First-principles data

Formula & Symmetry & Functional & Remark & Energy of mixing from HfRh2Zn and NbRh2Zn in the Fm-3m structure [meV/atom] \\
\hline
Hf2NbRh6Zn3 & Immm & LDA & doubtful: it includes the strain energy of another functional's geometry & -4.247 \\